Computed values

1. a-InGaZnO₄ (low density, 5.53 g/cc), Zn atom (neighbours O at 1.88, 1.94, 2.05 and 2.06 Å; nearest metal Zn at 2.91 Å; 4.56 Å from the defect) at an O vacancy (charge +1; the missing O was bonded to 1 In and 2 Ga; nearest metals Ga at 1.7 Å, In at 2.2 Å, Ga at 2.5 Å, Zn at 3.0 Å and Ga at 3.5 Å): r2SCAN (remark: not checked against measurements; a learned potential made the glass; it may ionize in a larger cell; the isotropic part lacks core polarization; this form is never the stable one in HSE06) zinc-67 isotropic hyperfine constant 23.6 MHz, ⁶⁷Zn hyperfine tensor eigenvalue closest to zero 22.8 MHz, principal ⁶⁷Zn HFCC (middle in magnitude) 23.0 MHz, principal value of A(⁶⁷Zn) with the largest magnitude 25.1 MHz